| Crystal | Case | Functional | Remark | NH binding energy referenced to the isolated radical (Fermi level at the center of the amorphous InGaZnO₄ bandgap, positive if favorable) [eV] | Energy needed to detach the bound NH as a free radical when the Fermi level lies at the conduction band minimum (CBM) of amorphous InGaZnO₄ [eV] |
|---|---|---|---|---|---|
| an O vacancy with added NH near the interface of amorphous SiO2 on amorphous InGaZnO4 | 1.3 Å into the amorphous InGaZnO4 from interface 1 | DFT (r2SCAN) | one site in one model; a lower structure may be missing; not checked against measurements | 2.74 | 4.25 |